Simulation summary

Task: estimate the vdW-DF2 result for W(CO)6/Rh(111), clean surface (coverage 1.01 per nm², reacted: split into WC4O4 (on Rh) and 2 × CO (on Rh), 2 W-C bonds opened) (remark: the same calculation in r2SCAN+rVV10 missed its lab check; other products may be lower).
Answer: energy change on reactive adsorption of the gas-phase molecule (negative if exothermic) -2.01 eV

Task: estimate the scalar-relativistic r²SCAN result for an isolated system of one neutral lanthanum atom and one neutral platinum atom (lowest-lying state found, taken as positive with the positive pole at Pt).
Answer: dipole moment at R = 0.9 Å 0.93 D, dipole moment at R = 1 Å 0.10 D, dipole moment at R = 1.1 Å -3.36 D, dipole moment at R = 1.2 Å -5.20 D, dipole moment at R = 1.3 Å -6.26 D and dipole moment at R = 1.4 Å -6.84 D

Q: What does r²SCAN+rVV10 give for BuSH adsorbed on bare W(110) (coverage 0.88 × 10¹⁴ cm⁻², molecular state) (remark: at best metastable, as a reacted form is lower in r2SCAN+rVV10)?
A: The shortest S_ads–W_surf bond distance is 2.42 angstrom, the largest Δd(S-C) on adsorption is 0.031 angstrom and the largest Δd(S-H) on adsorption is 0.020 angstrom.

Q: What does rev-vdW-DF2//r²SCAN+rVV10 give for the reaction Al* + 3 F* + DME(g) → Al vacancy + AlF3(DME)(g) (DME = 1,2-dimethoxyethane) at a top Al atom (originally bonded to 3 O and 3 F) on fluorinated α-Al2O3(0001) with 15.3×10¹⁴ F/cm² (periodic surface cell, 1.37 nm² in area) (remark: not checked against measurements)?
A: The overall reaction energy, normalised to the number of atoms removed is 2.52 eV.

Q: What does ωB97M-V//ωB97X-D3(BJ) give for the gas-phase dissociation SnH3(NCO) → SnH2(NCO) + H (remark: not checked against measurements)?
A: The D_0 is 3.15 eV.

Task: estimate the HSE06 result for an N dangling bond bonded to two Si, close to the interface of Si4O5N2 on (001) Si (3.7 Å into the amorphous Si4O5N2 from interface 2, total charge 0, reaction: N-H + H′2 → N-H′ + HH′) (remark: one path at one site in one model; not checked against measurements).
Answer: energy of the initial state with respect to a lone neutral passivated site and a free H2 molecule 0.01 eV, energy at the top of the reaction barrier, taking the isolated uncharged passivated site plus H2 in vacuum as zero 3.36 eV and product-state energy referenced to the isolated neutral passivated defect and gaseous H2 0.17 eV

Q: What does PBEsol give for S_{i} in InGaZnO4 in P2/m, #10 (ordered-cation model, at the energy minimum of the migration pathway) (remark: a rival form or path lies close; not checked against measurements)?
A: The ΔV_rel (q = +2, E_F = E_V) is 22.3 Å3 and the relaxation volume for q = +2, E_F at the CBM is 28.9 Å3.

Task: estimate the RPBE ΔSCF on r²SCAN+rVV10 geometries result for a Cl atom (in Cl2Ti; bonded to Ti, and to Mo of the surface) of the adsorbed product of the step TiCl3* → TiCl2* + Cl* (earlier: TiCl4 dissociates at its bond to Cl) on bare Mo(110) (coverage 0.89 per nm²) (remark: its lab check passed, but had no case like this; the product may have lower forms).
Answer: Cl 2p3/2 binding energy (referenced to the Fermi level, calibrated to one measured line) 198.99 eV

Task: estimate the binary-encounter-Bethe (BEB) theory on Hartree-Fock orbitals with an ωB97M-V threshold result for gaseous GaH(AsH3) (name: (arsine)hydridogallium) (remark: not checked against measurements).
Answer: σ_ion (total, electron impact, 8 eV) 0.0460 Å², σ_ion (total, electron impact, 10 eV) 0.733 Å², σ_ion (total, electron impact, 12 eV) 1.61 Å², σ_ion (total, electron impact, 15 eV) 2.96 Å², σ_ion (total, electron impact, 20 eV) 5.34 Å² and σ_ion (total, electron impact, 30 eV) 7.95 Å²

Task: estimate the LAK on r²SCAN geometries result for an O atom (bonded to 2 In and 2 Ga at 1.86 to 2.44 Å) in amorphous InGaO_x (In/Ga = 2/1) (quenched sample no. 2, free of defects) (remark: such values missed their lab check; a learned potential made the glass).
Answer: C_Q(¹⁷O) 2.39 MHz

Task: estimate the PBEsol on HSE06 geometries result for the (Al_{Si}–V_{O}) defect complex in sinoite (Si2N2O) (charge 0, spin 1/2, about C1 symmetry, nucleus: N with 2 Si at 1.69 to 1.70 Å and 1 Al at 1.80 Å, 3.88 Å from the atom with the most spin) (remark: this charge is never the stable one).
Answer: ¹⁴N isotropic hyperfine coupling constant 9.04 MHz, b(¹⁴N) in A∥ = a + 2b 1.49 MHz, ¹⁴N quadrupole coupling constant e²qQ/h -1.65 MHz and integrated spin magnetization in the atom's Voronoi volume 0.031 electrons

Q: What does r²SCAN give for P_{Ti} in tetragonal PbTiO3 in P4mm, #99?
A: The closest phosphorus–oxygen distance, charge state +1 is 1.53 angstrom, the P displacement from the ideal lattice site, charge state +1 is 0.47 angstrom, the closest phosphorus–oxygen distance, charge state 0 is 1.53 angstrom, the P displacement from the ideal lattice site, charge state 0 is 0.47 angstrom, the closest phosphorus–oxygen distance, charge state -1 is 1.59 angstrom and the P displacement from the ideal lattice site, charge state -1 is 0.42 angstrom.

Task: estimate the LAK on r²SCAN geometries result for an O atom (bonded to 3 Ga; 2.88 Å from the defect) at an O vacancy holding one H (charge +1; as H on metal; the missing O was bonded to 3 Ga; nearest metals Ga at 1.8 Å, Ga at 2.0 Å, Ga at 2.3 Å, Ga at 3.1 Å and Ga at 3.2 Å) in amorphous Ga2O3 (remark: such values missed their lab check; a learned potential made the glass).
Answer: C_Q(¹⁷O) 4.69 MHz

Q: What does rev-vdW-DF2 give for the F_S + V_S pair on opposite faces of a free-standing 2H-MoS2 monolayer (remark: not checked against measurements)?
A: The E_bind for neutral defects (positive means attraction) is 0.30 eV.

Task: estimate the r²SCAN result for C54-TiSi2 (r2SCAN-relaxed structure, a < b < c).
Answer: average carrier speed at the Fermi level 7.00 ×10⁵ m/s

Task: estimate the DD-PBE0 on HSE06 geometries result for the (V_{Ga}–H_{i}) defect complex in zinc-blende GaAs in F-43m, #216 (charge -1, spin 1/2, about Cs symmetry, nucleus: Ga with 4 As at 2.43 to 2.47 Å, 2.43 Å from the atom with the most spin, mean of 2 alike) (remark: probably depends on the cell's size; the isotropic part lacks core polarization).
Answer: isotropic hyperfine parameter a(⁶⁹Ga) -24.3 MHz and ⁶⁹Ga anisotropic hyperfine parameter b (A∥ = a + 2b) 1.57 MHz

Q: What does ωB97X-D3(BJ) give for gaseous SnF(NH2)⁻ (doublet, anion of: amidofluorotin)?
A: The Hirshfeld atomic charge of Sn is -0.21 e, the Hirshfeld atomic charge of F is -0.44 e, the Hirshfeld group charge q(NH2) of the amido ligand is -0.35 e, the spin population (Hirshfeld) of the tin atom is 0.91, the spin population (Hirshfeld) of the fluorine atom is 0.04 and the Hirshfeld ρ_spin(NH2) is 0.05.

Task: estimate the r²SCAN+rVV10//rev-vdW-DF2 result for the (100) facet of δ-Ni2Si (b < a < c setting), Ni-terminated, with adsorbed CH3C (slab area 1.05 × 10⁻¹⁴ cm² per cell) (remark: not checked against measurements).
Answer: ΔE_f per adsorbate at 1.0 nm^-2 vs. CH4(g) and H2(g), mean 2.04 eV, ΔE_f per adsorbate at 1.9 nm^-2 vs. CH4(g) and H2(g), mean 2.10 eV, ΔE_f per adsorbate at 2.9 nm^-2 vs. CH4(g) and H2(g), mean 2.33 eV and ΔE_f per adsorbate at 9.6 nm^-2 vs. CH4(g) and H2(g), mean 2.74 eV

Task: estimate the scalar-relativistic LDA result for an isolated system of one neutral calcium atom and one neutral krypton atom (lowest state identified, atoms colliding head-on, vs. initial relative kinetic energy) (remark: not checked against measurements).
Answer: distance of closest approach at 1 eV 2.363 angstrom, distance of closest approach at 3 eV 2.064 angstrom, distance of closest approach at 10 eV 1.736 angstrom, distance of closest approach at 30 eV 1.423 angstrom, distance of closest approach at 100 eV 1.079 angstrom and distance of closest approach at 300 eV 0.803 angstrom

Q: What does HSE06 on r²SCAN geometries give for an ordered substitutional alloy with Sb occupying 1/8 of the N sites in AlN in P63mc, #186 (wurtzite phase, neutral Al8N7Sb cell with P3m1 symmetry, under uniaxial tensile stress in the [0001] direction) (remark: not checked against measurements; earlier instabilities weren't tested)?
A: The ideal strength in tension, estimated at the strain where the r2SCAN stress peaks is 22.0 GPa.

Task: estimate the ωB97M-V//ωB97X-D3(BJ) result for the gas-phase dissociative ionization e⁻ + LaCl2(OiPr) → LaCl(OiPr)⁺ + Cl + 2 e⁻ (remark: not checked against measurements).
Answer: thermochemical threshold at 0 K 10.54 eV

Q: What does r²SCAN with HSE06 band edges give for Cu on Si's site in GeSi3 in P-4m2 (an ordered alloy, on the 2g site with 2 Si + 2 Ge neighbours at a mean 2.38 Å) (remark: less sure for a partly filled d or f shell; a charge may not be stable; this method missed its lab check)?
A: The charge-state transition level (-/2-) referenced to the VBM is 0.88 eV and the charge-state transition level (-/2-) under the CBM is 0.04 eV.

Task: estimate the ωB97X-D3(BJ) (ωB97X-V for some structures) result for the gas-phase reaction Ru(C6H6) + Si(OH)(NH2)3 → RuH(OSi(NH2)3)(C6H6) (second reactant: a molecular model of a silanol on nitride; surface modeled: silicon nitride) (remark: another of the model's groups binds in the highest saddle, which may lie too low).
Answer: entropy of activation at 298 K and 1 bar relative to the separated reactants on the triplet path -173.3 J/(mol K) and zero-point correction to the triplet barrier height measured from the separated reactants -5.9 kJ/mol

Q: What does r²SCAN+rVV10 give for wurtzite GaN with Zn on 8.33% of the cation sites and Ti on 8.33% of the cation sites ((0001) film at +2% biaxial strain, one quasi-random Ga40Zn4Ti4N48 cell, single domain) (remark: not checked against measurements)?
A: The e33 piezoelectric coefficient is 1.24 C/m2, the e31 piezoelectric coefficient is -0.22 C/m2, the e15 piezoelectric coefficient is -0.15 C/m2 and the effective piezoelectric stress coefficient e31,f of a clamped film is -0.60 C/m2.

Task: estimate the rev-vdW-DF2 result for splitting of chemisorbed CC(O)CC(CF2)O into adsorbed CCCC(CF2)O and an oxygen adatom on Al-terminated θ-CuAl2(001) (remark: this method missed its lab check; the surface itself rearranges; only an estimate, as no saddle converged).
Answer: activation barrier relative to the adsorbed reactant 0.56 eV

Task: estimate the ωB97M-V//r²SCAN+rVV10 result for Hf(OtBu)4 adsorbed on hydroxylated anatase TiO2(001), with 4.7 terminal OH per nm² (coverage 0.39 per nm², reacted: HfC16H37O4 (with H from the surface, on O)) (remark: not checked against measurements; the real surface's reconstruction is left out; other products may be lower).
Answer: energy change on reactive adsorption of the gas-phase molecule (negative if exothermic) -1.73 eV

Q: What does harmonic transition-state theory on rev-vdW-DF2 give for CHOH* dissociation to HCO* + H* on the CoSi2(110) surface exposing both Co and Si (remark: this method missed its lab check on barriers)?
A: The log10 of the rate constant of the forward reaction in s⁻¹ at 200 °C is 8.6, the log10 of the rate constant of the forward reaction in s⁻¹ at 300 °C is 9.2, the log10 of the rate constant of the forward reaction in s⁻¹ at 400 °C is 9.7 and the log10 of the backward rate constant in site⁻¹ s⁻¹ at 300 °C and unit coverages is 5.7.

Task: estimate the r²SCAN+rVV10 result for Ce-substituted Pca2₁ Hf0.5Zr0.5O2, 6.25% of cation sites (stress-free, single Hf15Zr15Ce2O64 special quasirandom structure, collective polarization reversal through the Pbcm intermediate with oxygen crossing the cation planes) (remark: this method missed its lab check; real films switch at far lower fields).
Answer: E_c (intrinsic, max. path slope, forward) 15.1 MV/cm and intrinsic coercive field from max. dE/dP along the path, backward switching 15.1 MV/cm

Q: What does ωB97M-V/SMD//B3LYP-D4 give for the intermediate in the aqueous cleavage of the Si-Si bond of SiH(OH)-SiH2 in the ring SiH(OH)(SiH2)4 (a cluster model of amorphous silicon) by OH⁻ (3 further explicit waters, etchant at 1 mol/L, direct path with no adduct; at this point: with the bond broken and a new group on the center)?
A: The IAO charge on the central Si atom is 1.22 e and the leaving-silicon IAO charge is -0.35 e.

Q: What does optB88-vdW//rev-vdW-DF2 give for CH3CH2CH2* dissociation to CH3CHCH2* + H* on the CoSi(100) surface exposing both Co and Si (remark: not checked against measurements)?
A: The ΔE_r (each adsorbed species calculated separately) is 0.14 eV.

Q: What does ωB97M-V/C-PCM//B3LYP-D4 give for the aqueous cleavage of the Si-H bond of Si(OSiH3)3-H (a cluster model of silicon's native oxide) by water (helped by HF) (1 M etchant, 3 more waters treated explicitly, associative channel) (remark: this method missed its lab check; the change with temperature is unreliable)?
A: The log₁₀(k_TST/s⁻¹) per bond (80 °C, [etchant] = 1 M) is -8.1.

Task: estimate the ωB97M-V//ωB97X-D3(BJ) result for the gas-phase dissociation GaMe3(SMe2) → GaMe2(SMe2) + CH3 (remark: not checked against measurements).
Answer: D_0 3.30 eV